DFT results

triclinic Ta<sub>2</sub>W<sub>2</sub>S<sub>7</sub>Te (P1), V<sub>W</sub>[0] (6-fold site), relative to the pure elements, supercell of 24 atoms; PET-OMAD-S (machine-learned potential) (remark: doubtful: it includes the strain energy of another functional's geometry); formation energy: 5.35 eV